DFT results

At the mTASK level, barium replacing hafnium (Ba_{Hf}) in HfSiO₄ in I4₁/amd (1 out of 8) shows a total spin magnetic moment of the cell of 2.001 μ_B and a largest on-site spin moment of 0.229 μ_B.

At the HISS level, molybdenum replacing copper (Mo_{Cu}) in B2 PdCu (1 out of 16) (remark: doubtful: a missing or small moment may come from starting with too little spin, or none) shows a DOS within ~0.4 eV of EF of 0.248 states/eV per atom.

At the PBEsol+DMFT level, tin replacing antimony (Sn_{Sb}) in CrSbSe₃ in Pnma (1 out of 8) shows a long-time d-shell moment in the paramagnet (maximum over sites) of 3.246 μ_B and a largest unscreened (instantaneous) d-shell local moment of 3.452 μ_B.

At the PBEsol level, Hf substituting for W in NiWO4 in P2/c (1 in 4) (remark: not the ground state) shows a calculated gap between the highest occupied and lowest unoccupied levels of 0.000 eV.

According to PET-MAD-S 1.6 (machine-learned potential), Cd3Zn2SeTe4 in R3m has an incompressibility of 43 GPa.

According to BEEF-vdW, CoPd₂Sb₈ in P1̄ has a DOS within ~0.4 eV of EF of 0.441 states/eV per atom.

At the LDA level, lead replacing silver (Pb_{Ag}) in CsAgO in I4/mmm (1 out of 12) shows a total spin magnetic moment of the cell of 0.998 μ_B and a largest on-site spin moment of 0.650 μ_B.

At the rVV10 level, the neutral copper interstitial (Cuᵢ) in BaSe₂O₅ in C2/c (pure-element reservoirs, 32-atom supercell) shows a formation enthalpy of 1.42 eV.

According to LDA+U, the (100) surface of SrTiO3 in P21/m (5.4 Å film) (remark: doubtful: it includes the strain energy of another functional's geometry) has a surface energy σ of 0.89 J/m².

At the HSE06 level, titanium replacing scandium (Ti_{Sc}) in MgScZrIr in F4̄3m (with 25% titanium) shows a calculated gap between the highest occupied and lowest unoccupied levels of 0.000 eV.

At the WC level, C substituting for N (site 1 of 7) in Hf3Ti4N7 in I4mm (7.14% C) shows a DOS within ~0.4 eV of EF of 0.371 states/eV per atom.

According to HSE06, the (0001) surface of AmCl₃ in P6₃/m (8.2 Å thin film) has a largest on-site spin moment of 5.798 μ_B.

According to r2SCAN, Sc substituting for Ti (site 1 of 3) in Ti3Ta4NbC4 in P3m1 (16.7% Sc) has a DOS within ~0.4 eV of EF of 0.612 states/eV per atom.

According to HSE06, NaAg₅As₂S₈ in Pm (remark: doubtful: it includes the strain energy of another functional's geometry) has an E_mix (ref. Ag₃AsS₄ and Na₃AsS₄, both Pmn21) of -3.768 meV per atom.

According to PET-OMat-S (machine-learned potential), WCrFeAl in F4̄3m has a VRH shear modulus G of 108.3 GPa, an E_Hill of 277.4 GPa, a single-crystal elastic constant C11 of 321.2 GPa, a single-crystal elastic constant C12 of 155.8 GPa, a single-crystal elastic constant C44 of 129.7 GPa and a Poisson's ratio (Hill) of 0.281.

According to sX-LDA, the (001) surface of K2NiF4 in I4/mmm (19.4 Å film) (remark: not the ground state) has a net spin moment of 0.29 μ_B/atom.

At the r2SCAN level, the (100) surface of ZrTa2WC4 in I-4m2 (11.2 Å film) shows an electron work function of 3.36 eV.

At the HSE06 level, the (10-10) surface of YSeF in P63/mmc (3.5 Å film) shows a surface energy σ of 0.56 J/m².

According to MS1, WAlO₄ in Cmmm has a DOS within ~0.4 eV of EF of 0.183 states/eV per atom.

At the PBEsol level, CrNi₇ in Fm3̄m shows a DOS within ~0.4 eV of EF of 1.562 states/eV per atom, a spin polarization near EF of -7.24 % and a largest on-site spin moment of 1.886 μ_B.

At the r2SCAN level, Li₃AlGa₂O₆ in Cm shows an effective mass of electrons of 0.37 m0.

At the HSE06 level, B2 PdIn shows a DOS within ~0.4 eV of EF of 0.266 states/eV per atom.

According to PBEsol, tin replacing arsenic (Sn_{As}) in Zr₅Pb₃As in P6₃/mcm (1 out of 4) has a DOS within ~0.4 eV of EF of 0.531 states/eV per atom.

According to PBEsol, GaGe2Bi in I-42d has an incompressibility of 51 GPa.